Simulation summary

formula; space group; system; method; remark; near-Fermi-level density of states (DOS, window half-width ≈ 0.2 eV) [states/eV per atom]
BaSrAu3; Amm2; at 6 GPa; DFT-r2SCAN; -; 0.409
Ga₂In₂Se₃Te₃; P2/m, no. 10; -; DFT (LDA); doubtful: it relaxed to a cell whose proportions differ from the given one's by over 8%; 0.304